When TlSn2MoF8 in P-1 is calculated with r²SCAN+U, the local magnetic moment on Mo is 1.76 μ_B.
When the Ca-Pd-Au compound CaPd$_{2}$Au$_{10}$ in Fmmm is calculated with r2SCAN, the palladium 4d occupation number per atom is 9.4, the palladium 4d band centre (filled states only, Fermi level at zero) is -2.46 eV, the gold 5d occupation number per atom is 9.8 and the gold 5d band centre (filled states only, Fermi level at zero) is -4.11 eV.